First-principles data

DFT-r2SCAN predicts that the (001) surface of Cd3SSe2 [Immm] (17.7 Å film) has a surface energy of 0.58 J/m².
vdW-DF-C09 predicts that a (100)-oriented surface of ordered Zr<sub>0.5</sub>Ti<sub>0.5</sub>PtSi [Pmn2<sub>1</sub>] (3.8 Å thick) (remark: doubtful: it includes the strain energy of another functional's geometry) has a surface energy of 2.59 J/m².
SCAN predicts that a (100)-oriented surface of SnPbSe<sub>2</sub> [P4/nmm] (6.5 Å thick) (remark: doubtful: it includes the strain energy of another functional's geometry) has a surface energy of 0.41 J/m².
EAM (force field) gives the (001) surface of WMo2 [Fmmm] (6.7 Å film) a surface energy of 2.06 J/m².
DFT-r2SCAN predicts that the (10-10) surface of wurtzite GaSb [P63mc] (3.7 Å film) has a surface energy of 0.42 J/m².
DFT-PBE gives a (100)-oriented surface of AlIn<sub>2</sub>As<sub>2</sub>Sb [Imm2] (8.7 Å thick) a surface energy of 0.44 J/m².
DFT-PBE gives the (100) surface of WMoSi4 [Cmmm] (9.1 Å film) a surface energy of 2.22 J/m².
MACE-MPA-0 (machine-learned potential) predicts that a (100)-oriented surface of ordered Cd<sub>0.8</sub>Zn<sub>0.2</sub>Te [Imm2] (9.2 Å thick) has a surface energy of 0.16 J/m².
MACE-MPA-0 (machine-learned potential) gives the (11-20) surface of PdNiBi2 [P-3m1] (6.3 Å film) a surface energy of 0.71 J/m².
WC gives a (11-20)-oriented surface of SnPb<sub>4</sub>Se<sub>4</sub>Te [R3m] (4.3 Å thick) (remark: doubtful: it includes the strain energy of another functional's geometry) a surface energy of 0.31 J/m².
DFT-PBE gives a (001)-oriented surface of ordered Hf<sub>0.5</sub>Ti<sub>0.5</sub>O<sub>2</sub> [C2/m] (19.6 Å thick) a surface energy of 0.46 J/m².
PET-OMat-S (machine-learned potential) predicts that a (11-20)-oriented surface of ordered GeS<sub>0.5</sub>Te<sub>0.5</sub> [R3m] (4.0 Å thick) has a surface energy of 0.13 J/m².
r2SCAN+D4 gives a (001)-oriented surface of cubic Na<sub>3</sub>SbSe<sub>4</sub> (14.8 Å thick) (remark: doubtful: it includes the strain energy of another functional's geometry) a surface energy of 0.30 J/m².
DFT-PBE gives a (100)-oriented surface of Nb<sub>2</sub>CN [Imm2] (4.5 Å thick) a surface energy of 2.71 J/m².
MEAM (force field) gives a (11-20)-oriented surface of FeCo [P-6m2] (4.9 Å thick) a surface energy of 2.30 J/m².
DFT (LDA) predicts that the (010) surface of BaAsBr [Cc] (9.8 Å film) (remark: doubtful: it includes the strain energy of another functional's geometry) has a surface energy of -0.06 J/m².
MACE-MPA-0 (machine-learned potential) gives a (0001)-oriented surface of δ-Al<sub>3</sub>Ni<sub>2</sub> (9.8 Å thick) a surface energy of 1.74 J/m².
DFT-r2SCAN predicts that the (11-20) surface of InGaNAs [R3m] (3.8 Å film) has a surface energy of 0.58 J/m².
PET-OMat-S (machine-learned potential) predicts that a (111)-oriented surface of Cd<sub>3</sub>Ca [Pm-3m] (10.5 Å thick) has a surface energy of 0.41 J/m².
PBEsol+D3(BJ) gives a (11-20)-oriented surface of ordered Mg<sub>0.5</sub>Cd<sub>0.5</sub>Te [R3m] (11.4 Å thick) (remark: doubtful: it includes the strain energy of another functional's geometry) a surface energy of 0.51 J/m².
DFT-PBEsol gives a (11-20)-oriented surface of ordered InP<sub>0.5</sub>Sb<sub>0.5</sub> [R3m] (6.6 Å thick) a surface energy of 0.51 J/m².
DFT-r2SCAN predicts that the (110) surface of RuCoAl2 [P4/mmm] (4.1 Å film) (remark: doubtful: it includes the strain energy of another functional's geometry) has a surface energy of 2.34 J/m².
DFT-PBE gives a (10-11)-oriented surface of GeSb<sub>2</sub>Te<sub>4</sub> [R-3m] (11.0 Å thick) (remark: doubtful: it includes the strain energy of another functional's geometry) a surface energy of 0.21 J/m².
rev-vdW-DF2 predicts that a (11-20)-oriented surface of WC-type NbN [P-6m2] (8.7 Å thick) (remark: doubtful: it includes the strain energy of another functional's geometry) has a surface energy of 3.33 J/m².